DFT results

Task: estimate the r²SCAN result for the Y-Co-Rh compound Y4CoRh3 [P4/mmm].
Answer: magnetic moment 0.07 μB per atom